Calculated properties

- the reaction Ru(chd)(CO)* → Ru(CO)* + chd* on Al/Ru-terminated RuAl(110), chd: 1,3-cyclohexadiene: r2SCAN+rVV10//rev-vdW-DF2 (remark: the same calculation in rev-vdW-DF2 missed its lab check; the saddle has no imaginary mode on a rigid slab; close to its periodic image, so may depend on the cell's size; DFT didn't follow the whole path; the slab's lower magnetic state isn't used) activation energy (Ea) relative to the adsorbed reactant state 1.08 eV